| Crystal | Space group | Case | Functional | Result |
|---|---|---|---|---|
| ilmenite-type sodium manganese trichloride | - | (101̄1) facet, 16.2 Å thick film | DFT-HSE06 | surface energy 0.24 J/m2 |
| lanthanum orthotantalate | #88 | (001) facet, 11.5 Å thick film | DFT-HSE06 | ionization energy 7.92 eV |
| BaSr₃Cu₂ | #12 | (110) facet, 4.2 Å thick film | DFT-PBEsol | surface energy 0.53 J/m2 |
| PdAuO₂ | #194 | In atom occupying an Au lattice site, 1 out of 8 | DFT-r2SCAN | lattice constant a 3.238 Å; lattice constant c 12.07 Å; mean distance from the doped site to its 2 nearest neighbours 2.101 Å; change in volume per atom 1.111 % |